Q: What does WC give for Au₂AgIn [P-6m2]?
A: The density of states within about 0.2 eV of the Fermi level is 0.254 states/eV per atom and the mean Fermi velocity is 10.28 10⁵ m/s.

Q: What does r2SCAN give for Zr₂Rh₄AlSb [R-3m] (+1% biaxial strain in the (0001) plane)?
A: The strain normal to the (0001) plane is -1.167 %.

Q: What does PBEsol give for Ti₂AgZn [P4/mmm]?
A: The volume is 15.6 Å³/atom.

Task: estimate the PBEsol result for ThAl₂ [P6/mmm].
Answer: lowest optical phonon at the zone centre (negative if imaginary) 149.7 cm⁻¹